| Crystal | Space group | Case | Theory | E_seg per H atom (bulk → relaxed cleavage surface, negative values weaken cohesion) [eV] | Change in relaxed work of separation ΔW_sep/W_sep,0 relative to the pure crystal [%] |
|---|---|---|---|---|---|
| cubic aluminum | Fm-3m | cleavage along a (111) plane decorated with H interstitials, 4.84 H atoms/nm² (1 per 3 primitive surface cells), charge-neutral supercell, cleaved between atomic layers 2.30 Å apart | PBEsol on rescaled r²SCAN geometries | -0.50 | -19.4 |
| cubic rhodium | Fm-3m | cleavage along a (111) plane decorated with H interstitials, 4.0 H atoms/nm² (1 per 4 primitive surface cells), charge-neutral supercell, cleaved between atomic layers 2.19 Å apart | r²SCAN+rVV10 on r²SCAN geometries | -0.87 | -10.5 |